[DFT (r2SCAN)] Fe3PtNi4 [R-3m, #166], neutral Ni-site vacancy (VNi) (next to 6 Fe and 6 Ni), 32-atom cell, from the pure elements: formation energy = 1.9 eV
[DFT (r2SCAN)] Ta4Mo, (001) slab, about 8 Å thick ({100} on the underlying cubic axes), with Zr for the outermost Ta (remark: doubtful: a missing or small moment may come from starting with too little spin, or none): net magnetic moment μ = 0.0 μB/atom
[PET-OMat-S (machine-learned potential)] Mo4W2Si3 [C2, #5]: atomic volume = 18 Å^3/atom
[HISS] Cd5HgS4Te2 [P1, #1], neutral antisite Hg on the Te sublattice (HgTe) (next to 3 Cd and 1 Hg), 24-atom cell: calculated largest eigenvalue gap in the neighborhood of the Fermi level = 0.887 eV, calculated energy gap between occupied and unoccupied states = 0.887 eV